First-principles data

[GGA-PBE] CaMgF4 (I4_1md), Cu replacing Ca, 1 of 4 replaced: total spin magnetic moment of the cell = 1 μB, largest atomic spin magnetic moment = 0.734 μB